compound  space group  method  result  lab value
monoclinic YScGeO5  C2/c, no. 15  DFT (r2SCAN)  electron mass (at 14° from a) 0.45 m_e; electron mass (at 14° from the normal to the ab plane) 0.51 m_e; electron mass (along b) 0.54 m_e  -
trigonal LaCu2CmO4  P-3m1, no. 164  DFT (r2SCAN)  electron mass (in the ab plane) 1.1 m_e; electron mass (along c) 1.7 m_e  -
triclinic Ta2VF12  P-1, no. 2  r2SCAN+U+rVV10  electron mass (at 13° from c) 9.1 m_e; electron mass (at 14° from a) 30 m_e; electron mass (at 6° from the normal to the ac plane) 32 m_e  -
monoclinic C12H6O4S4  P21/c, no. 14  r2SCAN+rVV10  electron mass (at 12° from [101]) 0.84 m_e; electron mass (at 8° from [10−1]) 3.8 m_e  -
KBe4SbO7  P63mc  DFT (r2SCAN)  electron mass (in the ab plane) 0.49 m_e; electron mass (along c) 1.4 m_e  -
triclinic HgWCl4  P-1, no. 2  r2SCAN+U+rVV10  electron mass (at 18° from a) 1.6 m_e; electron mass (at 11° from [01−1]) 5.9 m_e; electron mass (at 21° from [1−1−1]) 21 m_e  -
PdIn10S10  Pbam  r2SCAN+rVV10  electron mass (along c) 0.082 m_e; electron mass (along b) 0.28 m_e; electron mass (along a) 0.41 m_e  -
triclinic BaNbF6  P-1, no. 2  DFT (r2SCAN)  electron mass (at 3° from a) 6.1 m_e; electron mass (at 11° from [011]) 49 m_e  -
monoclinic In2Se3 (indium sesquiselenide)  Cc, no. 9  r2SCAN+rVV10  electron mass (normal to the ab plane) 0.14 m_e; electron mass (along b) 0.16 m_e; electron mass (along a) 0.17 m_e  In2Se3 (phase not stated): electron mass = 0.24 m_e
trigonal BaFeTeO6  P312, no. 149  r2SCAN+U  electron mass (in the ab plane) 1.6 m_e; electron mass (along c) 5.0 m_e  -
rhombohedral RbK2Cu3Sb2  R-3m, no. 166  r2SCAN+rVV10  electron mass (in the ab plane) 0.30 m_e; electron mass (along c) 0.89 m_e  -
orthorhombic Ce3PuO8  Cmmm, no. 65  DFT (r2SCAN)  electron mass (along c) 5.4 m_e; electron mass (along a) 7.3 m_e; electron mass (along b) 11 m_e  -